{"formula": "fluorine-covered rutile SnO2(110) slab with 4.7 atop and 4.7 bridge-site F atoms per nm²", "case": "etch step *SnF + HCl(g) → *SnF-Cl + H (on 1 F) (HCl splitting its H-Cl bond), 1.29 nm² surface cell", "xc": "r²SCAN+rVV10", "remark": "not checked against measurements; other bonds change too; sensitive to the slab's thickness", "E_product − E_reactants for the same dissociation (reactants separated, product the lowest in energy found and possibly bonded otherwise than written) [eV]": 1.01}
{"formula": "InGaZnO4 (amorphous, low density, 5.24 g/cm³)", "case": "Zn atom (bonded to 4 O; 3.69 Å from the defect) at an O vacancy (charge 0; the missing O was bonded to 1 Ga and 2 Zn; nearest metals Ga at 1.4 Å, Zn at 1.6 Å, Zn at 2.4 Å, Zn at 3.2 Å and In at 3.5 Å)", "xc": "LAK on r²SCAN geometries", "remark": "such values missed their lab check; a learned potential made the glass", "C_Q(⁶⁷Zn) [MHz]": -25.5}
{"formula": "adsorbed Co(CO)3(NO) on the hydroxylated (-111) surface of monoclinic HfO2, with 2.3 terminal and 2.3 bridging OH groups per nm²", "case": "intact molecule, surface coverage 0.76 nm^-2", "xc": "r²SCAN+rVV10", "remark": "a bond of the surface opens", "surface distortion energy [eV]": 2.11, "distortion energy of the adsorbate, E_dist,ads [eV]": 1.70, "E_int between the deformed adsorbate and surface [eV]": -4.84, "nonlocal dispersion contribution to the adsorption energy [eV]": -0.59}
{"formula": "non-crystalline In–Ga–Zn oxide with [In]:[Ga]:[Zn] = 1:3:6", "case": "O atom (of a hydroxyl; neighbours Zn at 2.03 Å (which has 4 O), Zn at 2.11 Å (5 O), In at 2.28 Å (5 O); H at 1.002 Å; 1.0 Å from the defect) at interstitial H (charge +1; as a hydroxyl; nearest metals Zn at 2.4 Å, Zn at 2.5 Å, Zn at 2.7 Å, Ga at 2.9 Å and In at 2.9 Å)", "xc": "LAK with a full core hole on r²SCAN geometries", "remark": "such values missed their lab check; a learned potential made the glass", "O K-edge XAS onset shift vs. the same atom in the defect-free structure [eV]": 2.23, "O K-edge XANES centroid shift (same atom, with defect minus without) [eV]": 1.02}
{"formula": "reaction Al(hfac)(CH3)* → Al(hfac)* + CH3* on Cu(111)", "case": "hfac: hexafluoroacetylacetonate", "xc": "harmonic transition-state theory on RPBE//rev-vdW-DF2", "log10 of the forward rate constant in s⁻¹ at 200 °C": 4.8, "log10 of the forward rate constant in s⁻¹ at 300 °C": 6.1, "log10 of the forward rate constant in s⁻¹ at 400 °C": 7.0, "log10 of the reverse rate constant in s⁻¹ at 300 °C, per site at unit coverages": 10.0}
{"formula": "CaAuCd", "sg": "Pnma", "case": "DFT-r2SCAN optimised structure, b_0 < a_0 < c_0", "xc": "HSE06", "average Fermi velocity [×10⁵ m/s]": 8.04}
{"formula": "TaSi2", "sg": "P6222", "case": "point defect Zn_i", "xc": "r²SCAN", "QTAIM atomic charge q(Zn) [e]": -1.10, "local magnetic moment on Zn [μ_B]": 0.0, "relaxation volume [Å³]": 18.6, "shortest zinc-silicon distance [angstrom]": 2.18, "shortest zinc-tantalum distance [angstrom]": 2.67}
{"formula": "anatase TiO2", "case": "Vac_O-Al_Ti, lowest-energy configuration for each charge state", "xc": "DD-r²SCAN", "remark": "not checked against measurements", "(+2/+1) defect level above the top of the valence band [eV]": 0.79, "linear pressure coefficient of ε(+2/+1) − E_VBM [meV/GPa]": -11, "rate of change with pressure of E_C − E_T for the (+2/+1) level [meV/GPa]": 10}